{"formula": "bare Mo(110) slab", "case": "reaction Si(OH)(OtBu)3 → Si(OtBu)3* + OH* (Si(OH)(OtBu)3 = tris(tert-butoxy)(hydroxy)silane), 1.12 nm² supercell, gas pressure 10 Pa", "xc": "transition-state theory on rev-vdW-DF2//r²SCAN+rVV10", "remark": "this method missed its lab check on sticking probabilities; crowded by its periodic images; the adsorbed molecule has a nearly broken bond", "log10 k_fwd (k_fwd in s⁻¹, adsorbed reactant) at 250 °C": 12.9}
{"formula": "the aqueous conversion of [BiF(OH)(H2O)3]⁺ (distorted square pyramidal, singlet) to [BiF(OH)(H2O)2]⁺ (seesaw, singlet)", "case": "balanced by liquid water", "xc": "r²SCAN-D4/SMD//B3LYP-D4 with no outer waters", "remark": "not checked against measurements", "Gibbs energy change under standard-state conditions at 25 °C [kJ/mol]": 4.2}
{"formula": "gas-phase ion-pair formation e⁻ + SiHMeCl2 → SiHCl2⁻ + CH3⁺ + e⁻", "xc": "PBE0-D3(BJ)//ωB97X-D3(BJ)", "remark": "not checked against measurements", "0 K thermochemical limit for the reaction [eV]": 11.58}
{"formula": "transition state for diffusion of N into the Si-terminated hexagonal MoSi2(10-11) surface", "case": "θ_N = 1.4 atoms/nm², between the lowest surface minimum and the lowest subsurface minimum at depth ≤ 2.15 Å", "xc": "rev-vdW-DF2", "maximum atomic displacement d_max in the host [Å]": 1.01, "strain energy in the host matrix [eV]": 0.89}
{"formula": "parallel bilayer of SnS2 on GaSe midway between AbbA BcA and AbbA CaB stacking", "case": "stacking listed bottom to top, anions in uppercase, layers strained to a common in-plane lattice constant", "xc": "rev-vdW-DF2", "remark": "not checked against measurements; sensitive to the choice of valence shells", "energy measured from the AbbA BcA stacking sequence [meV per unit cell]": 19.69, "vertical separation between the closest atomic planes of neighboring layers [Å]": 3.198}
{"formula": "single Cs atom on suspended graphene with a hexavacancy (one C6 ring missing) whose 6 rim atoms are each saturated with one F", "case": "transition state for permeation through the layer", "xc": "r²SCAN+rVV10", "remark": "the spin state depends on the k-mesh", "Hirshfeld-partitioned spin magnetization on Cs [μB]": 0.01, "total magnetic moment [μB]": 0.75}
{"formula": "hydrogenated amorphous silicon carbonitride (SiCN:H) with 21% H (modelled as Si46N32C26H28)", "case": "one H2O molecule, at one cell's lowest site, centred 2.06 Å from the nearest atom of the undisturbed glass, closest contact H to N 1.80 Å", "xc": "r²SCAN on r²SCAN+rVV10 geometries", "remark": "not checked against measurements; the glass is a bond-switching model; for the intact gas, which may also react with the glass", "incorporation energy relative to the isolated gas species (negative if bound) [eV]": -0.64}
{"formula": "α-AlF3 (01-12) surface with one additional AlF3 unit on it", "case": "ligand transfer F* + HBr → Br* + HF, which hands Br to the added Al atom (originally bonded to 5 F), surface area of 1.92 nm² per cell", "xc": "transition-state theory on RPBE//r²SCAN+rVV10", "remark": "r2SCAN+rVV10 missed its lab check on barriers; the barrier may be largely the molecule's release from another site", "base-10 logarithm of the forward rate per unoccupied site in s⁻¹, from the gas at 1 Torr, 150 °C": -8.1, "base-10 logarithm of the forward rate per unoccupied site in s⁻¹, from the gas at 1 Torr, 250 °C": -6.1, "base-10 logarithm of the forward rate per unoccupied site in s⁻¹, from the gas at 1 Torr, 350 °C": -4.7, "log10 of the first-order rate constant in s⁻¹ for reaction of the adsorbed reactant at 150 °C": 0.2, "log10 of the first-order rate constant in s⁻¹ for reaction of the adsorbed reactant at 250 °C": 2.7, "log10 of the first-order rate constant in s⁻¹ for reaction of the adsorbed reactant at 350 °C": 4.5}
{"formula": "amorphous In-Ga-Zn oxide (In:Ga:Zn = 1:1:4)", "case": "O atom (bonded to 4 Zn; 2.66 Å from the defect) at an O vacancy holding two H (charge 0; as two H on metals; the missing O was bonded to 2 Ga and 1 Zn; nearest metals Zn at 1.9 Å, Ga at 1.9 Å, Ga at 2.1 Å, Ga at 3.0 Å and Ga at 3.1 Å)", "xc": "LAK on r²SCAN geometries", "remark": "such values missed their lab check; a learned potential made the glass; includes a lasting rearrangement of the glass", "¹⁷O quadrupole coupling C_Q (eQV_zz/h) [MHz]": 2.68}
{"formula": "Si nitride Si-N scission by HF (Si(NHSiH3)(OH)2-NHSiH3 cluster, aqueous phase)", "case": "with 3 extra explicit water molecules and 1 M etchant, via an associative route", "xc": "r²SCAN-D4/SMD//B3LYP-D4", "remark": "this method missed its lab check; another path, with a much lower barrier, may be taken instead; ωB97M-V's Si-N barriers are far below those from measured etch rates", "ΔG‡ at 25 °C (maximum rise in G from the reactants or any prior minimum) [kJ/mol]": 49.1, "log10 of the pseudo-first-order Eyring rate constant per bond in s⁻¹ at 25 °C and 1 mol/L etchant": 4.2}
{"formula": "thermal ALD of Ru on Ru(0001) from Ru(cymene)(tmm), then CH3CH2I, then H2", "case": "doses: 10 Pa for 2 s then 100 Pa for 10 s then 100 Pa for 10 s, with 5 s purges, cymene: p-cymene, tmm: trimethylenemethane", "xc": "a mean-field microkinetic model on rev-vdW-DF2 (worse than guessing on published processes)", "remark": "this model missed its lab check; the model has no sink for the precursor's carbon, so any that stays limits growth; by-products leave only because the model's crowding weakens their binding; self-limited growth, with solid C favoured", "net areal density of Ru atoms added per cycle at 400 °C [atoms/nm²]": 0.26}
{"formula": "gaseous ReO2F2", "case": "name: difluorodioxorhenium", "xc": "binary-encounter-Bethe (BEB) theory on Hartree-Fock orbitals with an ωB97M-V threshold", "remark": "not checked against measurements; its ionization threshold is unsure; Hartree-Fock's electronic state may differ from DFT's", "total electron impact ionisation cross-section at 100 eV [Å²]": 7.67, "total electron impact ionisation cross-section at 200 eV [Å²]": 7.05, "total electron impact ionisation cross-section at 500 eV [Å²]": 4.65, "total electron impact ionisation cross-section at 1000 eV [Å²]": 2.96}